compound & symmetry & method & shear modulus μ [GPa] & elastic modulus [GPa] \\
\hline
V₃CdHgAgSr₂O₁₂ & Ibca & DFT-r2SCAN & 28 & 76 \\
VNbO₃F & Cc & r2SCAN+U & 62 & 164 \\